Calculated properties

With AM05, we obtain for the lithium manganese antimonide LiMnSb (P4/nmm, #129) (remark: not the ground state) a mean atomic volume of 21 Å^3/atom.

With DFT-PBEsol, we obtain for Au$_{4}$CuAl intermetallic (Cmmm, #65) (remark: without LO-TO splitting) a highest optical phonon frequency at Γ of 273 cm^-1.

Calculations on SrTe (strontium telluride) (F-43m, #216) with DFT-PBEsol yield a ΔE$_{f}$ of -1.4 eV per atom.

Calculations on Si4SnGe3 (P1) with GFN1-xTB (tight binding) yield a mean atomic volume of 24 Å^3/atom.